With HSE06, we obtain for Ga on the Si site complexed with Ti on the Si site (Ga<sub>Si</sub>–Ti<sub>Si</sub>) in 4H-carborundum (P6<sub>3</sub>mc) a (0/-1) charge transition level above the VBM of 0.18 eV and a (0/-1) charge transition level below the CBM of 2.96 eV.
Calculations on N on the Te site (N<sub>Te</sub>) in monoclinic GaAgTeSe (Cc) with HSE06 yield a (0/-1) charge transition level above the VBM of 0.03 eV and a (0/-1) charge transition level below the CBM of 1.26 eV.
With HSE06, we obtain for Fe on Ge's site in Ba2GeO4 (P21/c) a (+2/+1) charge transition level above the VBM of 0.64 eV, a (+2/+1) charge transition level below the CBM of 5.18 eV, a (+1/0) charge transition level above the VBM of 1.43 eV, a (+1/0) charge transition level below the CBM of 4.39 eV, a (0/-1) charge transition level above the VBM of 2.21 eV and a (0/-1) charge transition level below the CBM of 3.61 eV.
Calculations on N on the S site (N<sub>S</sub>) in orthorhombic SiSeS (Cmmm) with r²SCAN+rVV10 with HSE06 band edges (remark: further charges may be stable) yield a (0/-1) charge transition level above the VBM of 1.28 eV and a (0/-1) charge transition level below the CBM of 1.76 eV.
With r²SCAN with HSE06 band edges, we obtain for Ge on the Te site (Ge<sub>Te</sub>) in monoclinic GeTe<sub>2</sub>O<sub>6</sub> (P2<sub>1</sub>/c) (remark: further charges may be stable) a (0/-1) charge transition level above the VBM of 3.02 eV, a (0/-1) charge transition level below the CBM of 2.36 eV, a (-1/-2) charge transition level above the VBM of 3.99 eV and a (-1/-2) charge transition level below the CBM of 1.39 eV.
With r²SCAN+rVV10 with HSE06 band edges, we obtain for N on the Te site (N<sub>Te</sub>) in tetragonal PdBaTe (I4<sub>1</sub>md) a (0/-1) charge transition level above the VBM of 0.65 eV and a (0/-1) charge transition level below the CBM of 0.42 eV.
Calculations on Te on the Al site (Te<sub>Al</sub>) in orthorhombic AlAuTe<sub>2</sub> (Ibam) with r²SCAN+rVV10 with HSE06 band edges yield a (+1/0) charge transition level above the VBM of 0.45 eV, a (+1/0) charge transition level below the CBM of 0.96 eV, a (0/-1) charge transition level above the VBM of 0.89 eV and a (0/-1) charge transition level below the CBM of 0.51 eV.
Calculations on Cu on Zn's site in wurtzite ZnS (P63mc) with r²SCAN with HSE06 band edges (remark: further charges may be stable) yield a (0/-1) charge transition level above the VBM of 1.50 eV and a (0/-1) charge transition level below the CBM of 1.94 eV. In the lab, ZnS (phase not stated) shows a defect level above the valence band of 1250 meV (for Cu, acceptor). In the lab, ZnS (zinc blende, F-43m) shows a defect level above the valence band of 1.2 eV (for Cu, acceptor).
Calculations on the Br self-interstitial (Br<sub>i</sub>) in tetragonal praseodymium oxide bromide (P4/nmm) with r²SCAN+rVV10 with HSE06 band edges (remark: 4f levels left out) yield a (0/-1) charge transition level above the VBM of 2.14 eV and a (0/-1) charge transition level below the CBM of 3.39 eV.
With HSE06, we obtain for H in an interstitial position (H<sub>i</sub>) in monoclinic Sc<sub>2</sub>Se<sub>3</sub>O<sub>10</sub> (P2<sub>1</sub>/c) a (+1/-1) charge transition level above the VBM of 3.32 eV and a (+1/-1) charge transition level below the CBM of 2.34 eV.
With HSE06, we obtain for the Sb self-interstitial (Sb<sub>i</sub>) in tetragonal TiBa<sub>4</sub>Sb<sub>4</sub> (P4<sub>2</sub>/nmc) (remark: further charges may be stable) a (+3/+1) charge transition level above the VBM of 0.07 eV, a (+3/+1) charge transition level below the CBM of 1.01 eV, a (+1/0) charge transition level above the VBM of 0.57 eV, a (+1/0) charge transition level below the CBM of 0.52 eV, a (0/-1) charge transition level above the VBM of 0.89 eV and a (0/-1) charge transition level below the CBM of 0.19 eV.
Calculations on F on the O site (F<sub>O</sub>) in orthorhombic AlInZnO<sub>4</sub> (Cmcm) (8f lattice site located at 0, 0.24, 0.52) with r²SCAN with HSE06 band edges yield a (+1/0) charge transition level above the VBM of 3.30 eV and a (+1/0) charge transition level below the CBM of 0.03 eV.
With HSE06, we obtain for Cl on the O site (Cl<sub>O</sub>) in tetragonal Ag<sub>2</sub>CaO<sub>4</sub> (I4<sub>1</sub>/a) (remark: further charges may be stable) a (+1/0) charge transition level above the VBM of 1.93 eV and a (+1/0) charge transition level below the CBM of 0.55 eV.
With r²SCAN with HSE06 band edges, we obtain for Nb on the W site (Nb<sub>W</sub>) in wolframite-type magnesium tungsten oxide a (0/-1) charge transition level above the VBM of 1.15 eV and a (0/-1) charge transition level below the CBM of 3.70 eV.
With DD-RSH-CAM, we obtain for As on the S site (As<sub>S</sub>) in β-gallium monosulfide (remark: further charges may be stable) a (0/-1) charge transition level above the VBM of 0.82 eV and a (0/-1) charge transition level below the CBM of 1.96 eV.
With r²SCAN with HSE06 band edges, we obtain for Zr on the Rh site (Zr<sub>Rh</sub>) in orthorhombic ZrRhNaO<sub>4</sub> (Imma) a (+1/0) charge transition level above the VBM of 1.95 eV, a (+1/0) charge transition level below the CBM of 1.13 eV, a (0/-1) charge transition level above the VBM of 2.24 eV and a (0/-1) charge transition level below the CBM of 0.84 eV.
Calculations on Se on the Zn site (Se<sub>Zn</sub>) in cubic Rh<sub>2</sub>ZnSe<sub>4</sub> (Fd-3m) with r²SCAN with HSE06 band edges (remark: further charges may be stable) yield a (+2/0) charge transition level above the VBM of 0.20 eV and a (+2/0) charge transition level below the CBM of 1.13 eV.
Calculations on a Pt vacancy (V<sub>Pt</sub>) in half-Heusler PtScSb with r²SCAN with HSE06 band edges (remark: further charges may be stable) yield a (0/-1) charge transition level above the VBM of 0.69 eV and a (0/-1) charge transition level below the CBM of 0.25 eV.
With r²SCAN with HSE06 band edges, we obtain for the O self-interstitial (O<sub>i</sub>) in tetragonal zirconium orthosilicate (I4<sub>1</sub>/amd) (remark: further charges may be stable) a (+2/+1) charge transition level above the VBM of 0.23 eV, a (+2/+1) charge transition level below the CBM of 6.21 eV, a (+1/0) charge transition level above the VBM of 0.97 eV, a (+1/0) charge transition level below the CBM of 5.47 eV, a (0/-2) charge transition level above the VBM of 3.08 eV and a (0/-2) charge transition level below the CBM of 3.37 eV.
With DD-RSH-CAM, we obtain for N on the Al site (N<sub>Al</sub>) in wurtzite aluminium nitride a (-3/-4) charge transition level above the VBM of 6.10 eV and a (-3/-4) charge transition level below the CBM of 0.37 eV.
Calculations on Sr on the Zn site (Sr<sub>Zn</sub>) in orthorhombic PdZnSr<sub>2</sub>O<sub>5</sub> (Cmc2<sub>1</sub>) with HSE06 yield a (0/-1) charge transition level above the VBM of 1.83 eV and a (0/-1) charge transition level below the CBM of 0.08 eV.
With HSE06, we obtain for the Sb self-interstitial (Sb<sub>i</sub>) in rhombohedral AlInSb<sub>2</sub> (R3m) a (+1/0) charge transition level above the VBM of 0.46 eV, a (+1/0) charge transition level below the CBM of 0.70 eV, a (0/-1) charge transition level above the VBM of 0.64 eV and a (0/-1) charge transition level below the CBM of 0.52 eV.
With HSE06, we obtain for W on the Mg site (W<sub>Mg</sub>) in orthorhombic WMg<sub>3</sub>N<sub>4</sub> (Pmn2<sub>1</sub>) (on the 4b lattice site at 0.25, 0.33, 0.5) a (+4/+3) charge transition level above the VBM of 0.88 eV, a (+4/+3) charge transition level below the CBM of 3.95 eV, a (+3/+2) charge transition level above the VBM of 1.60 eV, a (+3/+2) charge transition level below the CBM of 3.23 eV, a (+2/+1) charge transition level above the VBM of 2.16 eV and a (+2/+1) charge transition level below the CBM of 2.67 eV.
With r²SCAN with HSE06 band edges, we obtain for In on the Cd site (In<sub>Cd</sub>) in tetragonal CdBeSi<sub>2</sub>P<sub>4</sub> (I-4) a (+1/0) charge transition level above the VBM of 2.02 eV and a (+1/0) charge transition level below the CBM of 0.04 eV.